At the r²SCAN level, tantalum–silicon divacancy in tantalum silicide (TaSi2) (space group P6222, No. 180) (remark: not checked against measurements) shows a complex binding energy for Si vacancy and Ta vacancy (energy released on pairing) of 0.07 eV.

At the PBEsol + Boltzmann transport with a constant mean free path level, CaCo2Si2 (space group I4/mmm) (r2SCAN structure) (remark: not checked against measurements) shows a transverse ordinary magnetoresistance Δρ/ρ_0 (three-axis mean, B × mean free path = 100 T·nm) of 0.59 %, a transverse ordinary magnetoresistance Δρ/ρ_0 (three-axis mean, B × mean free path = 1000 T·nm) of 17 %, a relative resistivity change from orbital motion in a longitudinal magnetic field, averaged over three axes at Bℓ = 100 T nm of 0.13 % and a relative resistivity change from orbital motion in a longitudinal magnetic field, averaged over three axes at Bℓ = 1000 T nm of 6.0 %.

At the r2SCAN on r2SCAN+rVV10 geometries level, a C atom (in CHOS; bonded to H, O and S) of reacted COS (turned into CHOS (with H from the slab, on Ru)) on Ru(0001), with a full layer of H in fcc hollows (coverage 0.99 per nm²) (remark: other products may be lower) shows a ground-state Bader charge of C of 0.99 e, a QTAIM charge of C in the presence of the core hole, including the hole's charge of 0.03 e and an increase in the adsorbate's Bader electron population with the core hole (an overestimate of the charge transfer) of 0.91.

According to GGA-PBEsol, pseudomorphic vanadium on copper (110) (remark: the same calculation in r2SCAN+rVV10 missed its lab check on wetting; the program warned about an electronic state) has a binding energy per atom of the first monolayer relative to free atoms (positive = bound) of 4.86 eV.

At the HSE level, an O atom (bonded to 3 Zr at 2.08 to 2.17 Å; 4.4 Å into the amorphous ZrO2 from the SiO2/ZrO2 interface nearest the channel's upper face) in a stack of ZrO2-on-SiO2 dielectric stack on the (001) surface of silicon (remark: one small model of the interface) shows a ground-state IAO charge of O of -0.81 e.

According to ωB97M-V/SMD//B3LYP-D4, the aqueous cleavage of the Si-F bond of Si(OSiH3)3-F (a cluster model of fluorinated SiO2) by NH3 (3 further explicit waters, etchant at 1 mol/L, associative path) (remark: this method missed its lab check) has an activation free energy at 25 °C (largest rise from the reactants or any earlier minimum) of 88.9 kJ/mol, a lg(k/s⁻¹) per bond from Eyring theory at 25 °C and c(etchant) = 1 mol/L of -2.8 and an Eyring log(k_2/M⁻¹ s⁻¹) per bond at 25 °C and infinite dilution of -2.8.

At the B2GP-PLYP-D3(BJ)//ωB97X-D3(BJ) level, gaseous Co(CO)2(NO)(N2) (name: dicarbonyl(dinitrogen)(nitrosyl)cobalt) shows an IP_vert of 7.73 eV.

According to optB88-vdW//r2SCAN+rVV10, the reaction OH* + AcOH → OAc* + H2O (AcOH = acetic acid) on amorphous RuO2 film on Ru(0001) bearing 3.8 OH/nm² (model of the native oxide on Ru) (1.57 nm² cell) (remark: not checked against measurements; its electronic state is in doubt; one patch of a glass that a learned potential made; the path is probably at a poor site) has a reaction energy from the separated reactants to the adsorbed products of -1.12 eV, an overall energy change of reaction from isolated reactants to isolated products of -0.30 eV and a reaction energy for desorption of the gaseous product of 0.83 eV.

According to DD-RSH-CAM, hafnium-site magnesium in hafnium zirconium oxide (HfZrO4) (space group P-1, No. 2) (an ordered alloy) (remark: this charge state isn't settled) has a shortest Mg–O bond length, q = +2 of 1.98 angstrom, a magnitude of the Mg displacement from its lattice site for defect charge +2 of 0.38 angstrom, a shortest Mg–O bond length, q = +1 of 2.01 angstrom, a magnitude of the Mg displacement from its lattice site for defect charge +1 of 0.47 angstrom, a shortest Mg–O bond length, q = 0 of 2.04 angstrom and a magnitude of the Mg displacement from its lattice site for defect charge 0 of 0.26 angstrom.

According to r2SCAN+rVV10, polar orthorhombic (Pca21) HfO2 with Sr on 3.12% of the cation sites and compensating vacancies on 1.56% of the O sites ((001) film at 0% biaxial strain, one quasi-random Hf31SrO63 cell) has a mean net Bader charge of Sr of 1.59 e, a mean net Bader charge of Hf of 2.73 e and a mean net Bader charge of O of -1.37 e.

At the ωB97M-V/SMD//B3LYP-D4 with no outer waters level, the replacement of H2O in [ZrCl4(H2O)2] by Cl⁻ to form [ZrCl5(H2O)]⁻ in aqueous solution (remark: this method missed its lab check; the method's mean absolute error on like measurements is 8.1 log units) shows a log K for binding at 25 °C of 8.0 and a standard free energy of reaction (ΔG°_r, 25 °C) of -45.7 kJ/mol.

At the rev-vdW-DF2 level, the surface reaction [Cu(CH3C(O)CHC(CH2)O)(acac)]_ad → [Cu(acac)]_ad + [CH3C(O)CHC(CH2)O]_ad on the (111) facet of Cu (acac: acetylacetonate) shows a length of the breaking Cu-O bond in the transition state of 2.60 angstrom, a ν‡ (magnitude of the imaginary frequency, fixed slab) of 33 cm^-1, a Bader charge on the adsorbate in the transition state (net) of -1.06 e and a ZPE correction to the forward barrier of -0.01 eV.

At the TASK on r2SCAN+rVV10 geometries level, a P4mm PbTiO3(001) slab between two SrO-terminated SrRuO3(001) electrodes held at the same potential (9 cation planes thick, ending in TiO2, cubic perovskite SrRuO3 strained to fit the film, abrupt single-domain model, polarity named as it started) (remark: not checked against measurements; the film is so thin that its interfaces distort its middle; the film lost most of its polarization as it relaxed; sensitive to spin) shows an out-of-plane electric field E_film (negative if opposed to the polarization P) of -0.2 MV/cm.

At the r²SCAN level, interstitial H in non-crystalline Ga2O3 (180-atom sample no. 2, Fermi level at the conduction band minimum, against ½H2) (remark: a learned potential made the glass; not checked against measurements; includes a lasting rearrangement of the glass) shows a ΔE_f of OH adjacent to two trapped electrons at its lowest-energy site (q = -1) of 0.31 eV.

According to LAK on r2SCAN geometries, an O atom (bonded to 3 Ga; to 1 In and 2 Ga without the defect; 4.00 Å from the defect) at an O vacancy holding one H (charge +1; as H on metal; the missing O was bonded to 3 In and 1 Ga; nearest metals In at 1.9 Å, In at 2.5 Å, In at 2.6 Å, Ga at 2.7 Å and Zn at 3.0 Å) in amorphous In-Ga-Zn-O (In:Ga:Zn = 1:2:1) (remark: such values missed their lab check; a learned potential made the glass; includes a lasting rearrangement of the glass) has a NQCC C_Q for ¹⁷O of 4.81 MHz.

According to PBEsol on rescaled r2SCAN geometries, migration of the hydrogen interstitial in intermetallic Ni2Al3 (space group P-3m1, No. 164) (remark: not checked against measurements) has a 3D migration energy barrier E_m without zero-point correction of 0.69 eV and a ZPE-corrected 3D migration barrier (ZPE from r2SCAN) of 0.64 eV.

According to ωB97M-V//ωB97X-D3(BJ), formation of the Cl⁺ fragment ion from gaseous HfCl3(OH)⁺ by neutral loss of HfCl2(OH) (remark: not checked against measurements) has a dissociation energy (T = 0 K) of 7.21 eV.

At the r2SCAN on r2SCAN+rVV10 geometries level, a C atom (in CH3; bonded to 3 H, and to 3 Mo of the surface) of the adsorbed product of the step OMe* → O* + CH3* (earlier: OMe is adsorbed alone) on clean (110) surface of molybdenum (coverage 0.89 per nm²) (remark: the product may have lower forms) shows a ground-state Bader charge of C of -0.49 e, a QTAIM charge of C in the presence of the core hole, including the hole's charge of -1.26 e and an increase in the adsorbate's Bader electron population with the core hole (an overestimate of the charge transfer) of 0.60.

According to scalar-relativistic ωB97M-V, an isolated pair of neutral Ne and Nb atoms (lowest electronic state found, head-on collision, by centre-of-mass energy) (remark: not checked against measurements) has a closest-approach distance at 1000 eV of 0.4706 angstrom and a closest-approach distance at 3000 eV of 0.3072 angstrom.

At the transition-state theory on r2SCAN+rVV10 level, the reaction Ru(tmm)(CO)3 → Ru(tmm)(CO)2* + CO (Ru(tmm)(CO)3 = tricarbonyl(trimethylenemethane)ruthenium) at a full inhibitor layer of aniline (bound by aniline + OH* → C6H6N* + H2O; 3.9 per nm²) on amorphous Ta2O5 with 4.7 OH/nm² (1.27 nm² cell, gas at 10 Pa) (remark: not checked against measurements; from a constrained structure, not a true saddle; one patch of a glass that a learned potential made; the final products' energy is unknown; the slab has a lower form; with estimated vibrations) shows a common logarithm of the net per-site reaction rate in s⁻¹ at 150 °C, competition from other reactions ignored of -43.2, a common logarithm of the net per-site reaction rate in s⁻¹ at 250 °C, competition from other reactions ignored of -35.1 and a common logarithm of the net per-site reaction rate in s⁻¹ at 350 °C, competition from other reactions ignored of -29.6.

According to r2SCAN with half a core hole, an O atom (of a hydroxyl; neighbours Ga at 1.94 Å (which has 5 O), In at 2.18 Å (6 O), In at 2.54 Å (6 O); H at 1.022 Å; 1.02 Å from the defect) at interstitial H (charge +1; as a hydroxyl; nearest metals Ga at 2.4 Å, Ga at 2.5 Å, In at 2.5 Å, In at 2.6 Å and Ga at 3.1 Å) in amorphous In-Ga oxide (In:Ga = 1:1) (1 eV broadening, energy scale calibrated to ZnO's measured peak) (remark: such values missed their lab check; a learned potential made the glass) has an oxygen K-edge XAS onset (0.25 Mb cross-section threshold) of 533.54 eV, an intensity-weighted mean energy of the O K-edge absorption (528–548 eV) of 540.40 eV, an O K-edge NEXAFS peak position (1st of 2) of 535.5 eV and an O K-edge absorption peak energy (2nd of 2 peaks) of 541.1 eV.

At the r2SCAN-D4//PBE0-D3(BJ) level, the gas-phase reaction Zr(NHiPr)(NMe2)3 → ZrH(NMe2)3 + HN=CMe2 (remark: not checked against measurements) shows a ΔH_rxn at 298 K of 172.0 kJ/mol.

At the ωB97M-V/SMD//B3LYP-D4 level, the aqueous cleavage of the Si-O bond of Si(OH)2-O in the ring Si(OH)2O(Si(OH)2O) (a cluster model of strained SiO2) by acid hydrolysis with H3O⁺ (3 further explicit waters, etchant at 1 mol/L, associative path) (remark: this method missed its lab check; the change with temperature is unreliable; the vibrations don't confirm a saddle; probably too high, as the hydronium must stay beside the bond) shows an activation free energy at 80 °C (largest rise from the reactants or any earlier minimum) of 55.7 kJ/mol, a lg(k/s⁻¹) per bond from Eyring theory at 80 °C and c(etchant) = 1 mol/L of 4.6, an activation free energy at 160 °C (largest rise from the reactants or any earlier minimum) of 71.3 kJ/mol and a lg(k/s⁻¹) per bond from Eyring theory at 160 °C and c(etchant) = 1 mol/L of 4.4.

According to ωB97X-D3(BJ), gaseous Co(OAc)⁺ (quartet, cation of: (acetato)cobalt) has a r(Co-O) (center to ligand) of 1.921 angstrom and a θ_O-Co-O of 68 °.